Compound	Case	Functional	Remark	Result
amorphous indium gallium oxide with an atomic In:Ga ratio of 1:5	O atom (bonded to 1 In and 2 Ga; 2.51 Å from the defect) at an O vacancy (charge +2; the missing O was bonded to 1 In and 2 Ga; nearest metals Ga at 2.4 Å, Ga at 2.6 Å, In at 2.6 Å, In at 3.0 Å and Ga at 3.1 Å)	HSE06 on r2SCAN geometries	such values missed their lab check; a learned potential made the glass; includes a lasting rearrangement of the glass	nuclear quadrupole coupling constant C_Q of ¹⁷O 5.71 MHz
gaseous AsH2(SMe)	name: (methanethiolato)arsine	G0W0@ωB97X-D3(BJ)//ωB97X-D3(BJ)	-	electron binding energy of occupied level 1, numbered downward from the highest with degenerate levels taken together 9.2 eV; electron binding energy of occupied level 2, numbered downward from the highest with degenerate levels taken together 10.1 eV; electron binding energy of occupied level 3, numbered downward from the highest with degenerate levels taken together 11.1 eV; electron binding energy of occupied level 4, numbered downward from the highest with degenerate levels taken together 13.2 eV; electron binding energy of occupied level 5, numbered downward from the highest with degenerate levels taken together 13.5 eV; electron binding energy of occupied level 6, numbered downward from the highest with degenerate levels taken together 15.1 eV